Simulation summary

| crystal | space group | system | method | unit-cell parameter a [angstrom] | lattice constant c [angstrom] | avg. dopant–NN distance (12 neighbors) [angstrom] | volumetric strain based on volume per atom [%] |
|---|---|---|---|---|---|---|---|
| HfMoNi6 | P-6m2 | substitutional Co impurity at the Ni site (CoNi) (site 1 of 2), 1/18 substitution | r²SCAN | 5.125 | 4.240 | 2.558 | -0.198 |